We ran hybrid DFT (HSE06) on As on Ga's site next to Cu on Ga's site in zinc-blende GaAs (F-43m) and found that its (+/0) defect level above the top of the valence band is 0.05 eV, its (+/0) defect level below the bottom of the conduction band is 1.30 eV, its (0/-) defect level above the top of the valence band is 1.04 eV and its (0/-) defect level below the bottom of the conduction band is 0.31 eV.